Computed values

Mg3SnPb2S3Se3 [Cm, #8]
functional: PBE
average distance d_avg from Pb to the 6 nearest atoms: 3.025 Å
average distance d_avg from Sn to the 6 nearest atoms: 3.006 Å

SnPbGe2Bi4Te10 [P1, #1]
functional: PBEsol
average distance d_avg from Pb to the 6 nearest atoms: 3.171 Å

Pb2SnS3 [P2_1/m, #11]
functional: PBE
average distance d_avg from Pb to the 6 nearest atoms: 2.999 Å